crystal	system	theory	remark	result
one Mo atom on free-standing pristine monolayer 1H-WSe2	at its deepest site	r2SCAN+rVV10	a lower state that displaces an atom of the sheet isn't counted	normal distance to the central plane of the 2D layer 0.00 angstrom; Bader charge on the Mo atom 0.85 e; Hirshfeld moment on Mo 0.00 Bohr magnetons; N↑ − N↓ 0 Bohr magnetons; shortest Mo–Se interatomic distance 2.50 angstrom; shortest Mo–W interatomic distance 2.53 angstrom
one Ni atom adsorbed on 2% biaxially tensile-strained free-standing pristine monolayer h-BN	where it lands	r2SCAN+rVV10	this method missed its lab check	normal distance to the central plane of the 2D layer 1.76 angstrom
one N atom on unsupported pristine monolayer WS₂ in the 1H phase	at its deepest site	r2SCAN+rVV10	a lower state that displaces an atom of the sheet isn't counted	d⊥ from the sheet midplane 0.00 angstrom; N Bader charge -1.06 e; magnetic moment in the PAW sphere of N 0.51 μB; distance d(N–W) from the guest N to the sheet's closest W 1.97 angstrom; maximum displacement magnitude u_max among sheet atoms 0.14 angstrom; total m_spin 1 Bohr magnetons
free-standing monolayer 1H-MoS₂ with a 21.8°, S-S-bonded 5-7 tilt boundary and one adsorbed Zn atom	at the transition state for passing through	r2SCAN+rVV10	the saddle is unconfirmed	normal distance to the central plane of the 2D layer 2.91 angstrom; Bader charge on the Zn atom 0.67 e; Hirshfeld moment on Zn 0.52 Bohr magnetons; N↑ − N↓ 0 Bohr magnetons; shortest Zn–S interatomic distance 2.46 angstrom; energy cost of deforming the sheet 0.29 eV
single Pb atom on freestanding graphene with a H-terminated four-atom hole (one C and its three neighbours), one H on each of 6 rim atoms	at the transition state for passing through	r2SCAN+rVV10	-	normal distance to the central plane of the 2D layer 0.33 angstrom; Bader charge on the Pb atom 0.90 e; Hirshfeld moment on Pb 0.00 Bohr magnetons; N↑ − N↓ 0 Bohr magnetons; shortest Pb–C interatomic distance 2.32 angstrom; energy cost of deforming the sheet 2.87 eV
isolated Ca atom on substrate-free 1H-MoS₂ single layer with two side-by-side through-thickness S divacancies	where it lands	r2SCAN+rVV10	this method missed its lab check	normal distance to the central plane of the 2D layer 2.70 angstrom
single Ni atom on suspended pristine graphene, 4% biaxial tension applied	at the transition state for passing through	r2SCAN+rVV10	-	normal distance to the central plane of the 2D layer 0.44 angstrom; Bader charge on the Ni atom 0.62 e; Hirshfeld moment on Ni 0.00 Bohr magnetons; N↑ − N↓ 0 Bohr magnetons; shortest Ni–C interatomic distance 1.77 angstrom; energy cost of deforming the sheet 8.34 eV
one Ar atom on free-standing graphene with a six-atom hole (one ring)	at the transition state for passing through	r2SCAN+rVV10	-	d⊥ from the sheet midplane 0.00 angstrom; distance to the centre of the defect measured parallel to the sheet 0.01 angstrom; Ar Bader charge 0.00 e; distance d(Ar–C) from the guest Ar to the sheet's closest C 2.94 angstrom; hole enlargement (displacement away from the guest in the sheet plane, averaged over the nearest atoms) 0.02 angstrom; maximum displacement magnitude u_max among sheet atoms 0.02 angstrom
one sodium atom on an unsupported, defect-free monolayer of 1H-WS₂	at the transition state for passing through	r2SCAN+rVV10	-	normal distance to the central plane of the 2D layer 0.00 angstrom; Bader charge on the Na atom 0.77 e; Hirshfeld moment on Na 0.01 Bohr magnetons; N↑ − N↓ 1 Bohr magnetons; shortest Na–W interatomic distance 2.27 angstrom; shortest Na–S interatomic distance 2.34 angstrom
single Na atom on freestanding 1T-TiS₂ monolayer with two S vacancies at nearest sites on opposite faces	where it lands	r2SCAN+rVV10	this method missed its lab check	normal distance to the central plane of the 2D layer 2.86 angstrom
one Ta atom on free-standing monolayer 1T-SnS2 with two S vacancies, one in each face and as close as they can be	where it lands	r2SCAN+rVV10	this method missed its lab check	normal distance to the central plane of the 2D layer 0.28 angstrom
one Co adatom on unsupported graphene with a hexagonal hexavacancy, one whole carbon ring taken out	where it lands	r2SCAN+rVV10	this method missed its lab check	normal distance to the central plane of the 2D layer 0.00 angstrom
individual Sc atom on a free-standing 1H-MoSe₂ membrane with a single-atom Mo vacancy	where it lands	r2SCAN+rVV10	this method missed its lab check	normal distance to the central plane of the 2D layer 0.00 angstrom
one Hf atom on free-standing nanoporous graphene with a pore made by removing one carbon hexagon, its 6 rim atoms replaced by O	at its deepest site	r2SCAN+rVV10	a lower state that displaces an atom of the sheet isn't counted	normal distance to the central plane of the 2D layer 0.42 angstrom; Bader charge on the Hf atom 2.26 e; Hirshfeld moment on Hf 0.00 Bohr magnetons; N↑ − N↓ 0 Bohr magnetons; shortest Hf–O interatomic distance 1.97 angstrom; shortest Hf–C interatomic distance 2.08 angstrom
lone magnesium adatom on suspended monolayer graphene with a carbon monovacancy	at the transition state for passing through	r2SCAN+rVV10	-	normal distance to the central plane of the 2D layer 0.00 angstrom; Bader charge on the Mg atom 1.62 e; Hirshfeld moment on Mg 0.12 Bohr magnetons; N↑ − N↓ 2 Bohr magnetons; shortest Mg–C interatomic distance 1.84 angstrom; energy cost of deforming the sheet 2.99 eV
one Bi atom on free-standing monolayer 1H-WSe2 with two Se vacancies, one in each face and as close as they can be	at the transition state for passing through	r2SCAN+rVV10	-	normal distance to the central plane of the 2D layer 1.64 angstrom; Bader charge on the Bi atom -0.07 e; Hirshfeld moment on Bi 0.07 Bohr magnetons; N↑ − N↓ 1 Bohr magnetons; shortest Bi–W interatomic distance 2.74 angstrom; energy cost of deforming the sheet 5.08 eV
single Sn atom on freestanding 1T-PtSe₂ monolayer with two Se vacancies at nearest sites on opposite faces	at the transition state for passing through	r2SCAN+rVV10	-	normal distance to the central plane of the 2D layer 1.23 angstrom; Bader charge on the Sn atom 0.86 e; Hirshfeld moment on Sn 0.08 Bohr magnetons; N↑ − N↓ 0 Bohr magnetons; shortest Sn–Pt interatomic distance 2.58 angstrom; shortest Sn–Se interatomic distance 2.75 angstrom
Bi single atom on pristine 1T-phase PtSe₂ monolayer, free-standing	where it lands	r2SCAN+rVV10	this method missed its lab check	normal distance to the central plane of the 2D layer 2.55 angstrom
one Mo atom on free-standing pristine monolayer GaS	where it lands	r2SCAN+rVV10	this method missed its lab check	normal distance to the central plane of the 2D layer 4.32 angstrom
Mg single atom on pristine 1T-phase PtSe₂ monolayer, free-standing	at the transition state for passing through	r2SCAN+rVV10	-	normal distance to the central plane of the 2D layer 0.01 angstrom; Bader charge on the Mg atom 1.64 e; Hirshfeld moment on Mg 0.00 Bohr magnetons; N↑ − N↓ 0 Bohr magnetons; shortest Mg–Pt interatomic distance 2.36 angstrom; shortest Mg–Se interatomic distance 2.43 angstrom
one Ti atom on free-standing graphene with a Stone-Wales defect	where it lands	r2SCAN+rVV10	this method missed its lab check	normal distance to the central plane of the 2D layer 1.43 angstrom
one tin atom on an unsupported, defect-free monolayer of 1H-WSe₂	where it lands	r2SCAN+rVV10	this method missed its lab check	normal distance to the central plane of the 2D layer 4.33 angstrom
one Xe atom on free-standing monolayer h-BN with a six-atom hole (one ring) whose 6 rim atoms each carry one H	at the transition state for passing through	r2SCAN+rVV10	-	d⊥ from the sheet midplane 0.20 angstrom; distance to the centre of the defect measured parallel to the sheet 0.00 angstrom; Xe Bader charge 0.07 e; distance d(Xe–H) from the guest Xe to the sheet's closest H 2.38 angstrom; distance d(Xe–B) from the guest Xe to the sheet's closest B 3.14 angstrom; hole enlargement (displacement away from the guest in the sheet plane, averaged over the nearest atoms) 0.22 angstrom
isolated Li atom on free-standing monolayer h-BN with a tetravacancy (one N and its 3 neighbours removed) whose 6 rim sites are occupied by O	where it lands	r2SCAN+rVV10	this method missed its lab check	normal distance to the central plane of the 2D layer 0.01 angstrom